Calculations on an O atom (in C4H9Cl2HfO; bonded to C and Hf; accepting an H bond from O) of the adsorbed product of the step O-HfCl3* + tBuOH → O-HfCl2(OtBu)* + HCl (earlier: HfCl4 binds at O-H and loses Cl as HCl) on (101)-oriented α-cristobalite SiO2 with a single-silanol surface concentration of 4.9 × 10¹⁴ cm⁻² (θ = 0.61 nm⁻²) with r²SCAN on r²SCAN+rVV10 geometries (remark: the product may have lower forms) yield a net Bader charge of the oxygen atom in the ground state of -1.18 e, a net Bader charge of the core-ionized oxygen atom, core-hole charge included of -0.70 e and a number of electrons gained by the adsorbate on core-hole formation from Bader analysis, which overestimates the charge transfer of 0.16.
With r²SCAN, we obtain for the Si_Hf defect in m-HfO2 (q = 0) a Bader charge of one O atom 1.6 Å from the defect center of -1.47 e, a ⟨q_Bader⟩ over 3 O atoms at 1.7 Å from the defect centre of -1.49 e, a Bader charge of one O atom 2.7 Å from the defect center of -1.30 e, a Bader charge of one O atom 2.8 Å from the defect center of -1.31 e, a Bader charge of one O atom 2.9 Å from the defect center of -1.29 e and a Bader charge of one Hf atom 3.0 Å from the defect center of 2.65 e.
Calculations on an O atom (in AlClHO; bonded to H and Al, and to Zn of the surface) of the adsorbed product of the step O-AlCl2* + H2O → O-AlCl(OH)* + HCl (earlier: AlCl3 monomer binds at O-H and loses Cl as HCl) on non-crystalline InGaZnO4 carrying 6.9 OH per nm² of surface (θ = 0.86 nm⁻²) with r²SCAN on r²SCAN+rVV10 geometries (remark: one small patch, and a learned potential made the glass; the surface is metastable, as it has a lower form; the product may have lower forms) yield a net Bader charge of the oxygen atom in the ground state of -1.44 e, a net Bader charge of the core-ionized oxygen atom, core-hole charge included of -1.04 e and a number of electrons gained by the adsorbate on core-hole formation from Bader analysis, which overestimates the charge transfer of 0.19.
Calculations on a surface O atom (bonded to 3 Ti, and to Si of the adsorbate; 0.1 Å above the adsorbate-free surface's top heavy atom) beside the adsorbed product of the step O-H* + SiMe3(NMe2) → O-SiMe3* + HNMe2 on O-terminated TiN(111) (1 ML of O on the sites of the next N layer, with H on one third of the O atoms) (θ = 1.08 nm⁻²) with r²SCAN on r²SCAN+rVV10 geometries (remark: an idealized termination; the product may have lower forms) yield a net Bader charge of the oxygen atom in the ground state of -1.51 e and a net Bader charge of the core-ionized oxygen atom, core-hole charge included of -0.92 e.
Calculations on an O atom (bonded to H and C, and to Ti of the surface) of intact adsorbed EtOH on bare C54-TiSi2(001) (coverage 0.64 per nm²) with r²SCAN on r²SCAN+rVV10 geometries (remark: the thin slab distorts; the surface is metastable, as it has a lower form) yield a net Bader charge of the oxygen atom in the ground state of -1.26 e, a net Bader charge of the core-ionized oxygen atom, core-hole charge included of -1.19 e and a number of electrons gained by the adsorbate on core-hole formation from Bader analysis, which overestimates the charge transfer of 0.49.
Calculations on the V_O–F_O pair in alpha-BeO (q = +1) with r²SCAN yield a Bader charge of one O atom 3.3 Å from the defect center of -1.72 e, a Bader charge of one O atom 3.4 Å from the defect center of -1.74 e and a ⟨q_Bader⟩ over 2 O atoms at 3.8 Å from the defect centre of -1.72 e.
With r²SCAN, we obtain for Sn on In's site next to interstitial O in bixbyite In2O3 (space group Ia-3) (charge -1, on the In site with 6 O at 2.13 to 2.23 Å, atom: O with 1 Sn at 2.06 Å, 3 In at 2.15 to 2.31 Å and 6 O at 2.49 to 2.65 Å, part of the defect) a net Bader charge on O in the ground state of -1.27 e and a defect-induced change in the Bader charge on oxygen of 0.02 e.
With r²SCAN, we obtain for oxygen trapped by the nitrogen vacancy in Ta2N (space group P-31m) (energetically preferred N site, 6 Ta in the coordination shell of O) an O Bader charge of -1.42 e and an O Bader volume of 8.8 Å3.
With r²SCAN on r²SCAN+rVV10 geometries, we obtain for an O atom (bonded to S, and to Mo of the surface; one of 2 alike) of intact adsorbed MeSO3H on bare Mo(110) (coverage 0.89 per nm²) (remark: at best metastable, as a reacted form is lower) a net Bader charge of the oxygen atom in the ground state of -1.35 e, a net Bader charge of the core-ionized oxygen atom, core-hole charge included of -0.81 e and a number of electrons gained by the adsorbate on core-hole formation from Bader analysis, which overestimates the charge transfer of 0.47.
With r²SCAN on r²SCAN+rVV10 geometries, we obtain for an O atom (bonded to 3 Ge of the surface) of reacted O2 (split into 2 × O (on Ge)) on pristine p(2×2)-reconstructed Ge(100) with buckled dimers (θ = 0.78 nm⁻²) (remark: other products may be lower) a net Bader charge of the oxygen atom in the ground state of -1.29 e, a net Bader charge of the core-ionized oxygen atom, core-hole charge included of -0.83 e and a number of electrons gained by the adsorbate on core-hole formation from Bader analysis, which overestimates the charge transfer of 0.51.
Calculations on the O_i–O_i pair in cubic Y2O3 (charge 0, atom: O with 1 O at 1.47 Å and 3 Y at 2.22 to 2.42 Å, part of the defect) with r²SCAN yield a net Bader charge on O in the ground state of -0.71 e and a defect-induced change in the Bader charge on oxygen of 0.76 e.
Calculations on an O atom (bonded to C, and to Rh of the surface) of intact adsorbed CF3COOH on pristine rhodium (111) substrate (θ = 1.01 nm⁻²) with r²SCAN on r²SCAN+rVV10 geometries yield a net Bader charge of the oxygen atom in the ground state of -1.07 e, a net Bader charge of the core-ionized oxygen atom, core-hole charge included of -0.71 e and a number of electrons gained by the adsorbate on core-hole formation from Bader analysis, which overestimates the charge transfer of 0.70.